Calculated properties

## TiRuNiAl (F-43m)
PET-OMAD-S (machine-learned potential) results
longitudinal speed of sound in a polycrystal: 5.668 km/s
transverse speed of sound in a polycrystal: 2.259 km/s
elastic Debye temperature: 323.6 K

## AlIrRuTi (F4̄3m, cubic)
DFT (LDA) results
longitudinal speed of sound in a polycrystal: 6.317 km/s
transverse speed of sound in a polycrystal: 3.567 km/s
elastic Debye temperature: 496.6 K